DFT results

Ni$_4$CuCo$_3$ (Cm, #8), +3% biaxial strain in the (001) plane, other dimensions held / r²SCAN / average nearest-neighbor distance: 2.474 Å / minimum distance from Co to its nearest neighbors: 2.428 Å / first-shell Co bond distance (max.): 2.578 Å
CrRbTe$_2$ (C2/c, #15) / PBEsol (remark: doubtful: it relaxed to a cell whose proportions differ from the given one's by over 8%) / net magnetic moment μ: 0.00 Bohr magnetons per atom
Ne (P6$_3$/mmc, #194) / rVV10 / calculated bandgap: 11.62 eV [lab value: Ne (solid): band gap = 21.7 eV (direct)]
Ga$_2$BaGeO$_6$ (R$\bar{3}$, #148), R-3 order with 33% unlike pairs / MACE-MPA-0 (machine-learned potential) / formation enthalpy: -2.11 eV/atom